First-principles data

Sr4Pd3In [Pmm2]
functional: r2SCAN meta-GGA
width of the hyperbolic frequency range: 0.00 eV
average interband dielectric loss factor ε″ over the 800–2500 nm band: 26

Ba2AuZn6Al [C2/m]
functional: r2SCAN meta-GGA
width of the hyperbolic frequency range: 0.00 eV
average interband dielectric loss factor ε″ over the 800–2500 nm band: 44

SrPd6Sn4 [P-6m2]
functional: r2SCAN meta-GGA
width of the hyperbolic frequency range: 0.00 eV
average interband dielectric loss factor ε″ over the 800–2500 nm band: 44

Ca3HfTa3N8 [R-3m]
functional: r2SCAN meta-GGA
width of the hyperbolic frequency range: 0.00 eV
average interband dielectric loss factor ε″ over the 800–2500 nm band: 1.9

Ca3Ag4 [R-3]
functional: r2SCAN meta-GGA
width of the hyperbolic frequency range: 0.00 eV
average interband dielectric loss factor ε″ over the 800–2500 nm band: 40

Ca2Cu5Zn5 [Pmmm]
functional: r2SCAN meta-GGA
width of the hyperbolic frequency range: 0.00 eV
average interband dielectric loss factor ε″ over the 800–2500 nm band: 35

SrYTe2 [R-3m]
functional: r²SCAN+rVV10
width of the hyperbolic frequency range: 0.00 eV
average interband dielectric loss factor ε″ over the 800–2500 nm band: 3.1

Mg3IrPd2 [Cmmm]
functional: r2SCAN meta-GGA
width of the hyperbolic frequency range: 0.00 eV
average interband dielectric loss factor ε″ over the 800–2500 nm band: 32

ScMg2Rh [P4mm]
functional: r2SCAN meta-GGA
width of the hyperbolic frequency range: 0.00 eV
average interband dielectric loss factor ε″ over the 800–2500 nm band: 42

Cu2ScSb2O4Se2 [I4/mmm]
functional: r²SCAN+rVV10
width of the hyperbolic frequency range: 0.55 eV
average interband dielectric loss factor ε″ over the 800–2500 nm band: 6.6

PdGeBi [C2/m]
functional: r2SCAN meta-GGA
width of the hyperbolic frequency range: 0.00 eV
average interband dielectric loss factor ε″ over the 800–2500 nm band: 44

HfZr6Zn2 [P-1]
functional: r2SCAN meta-GGA
width of the hyperbolic frequency range: 0.00 eV
average interband dielectric loss factor ε″ over the 800–2500 nm band: 58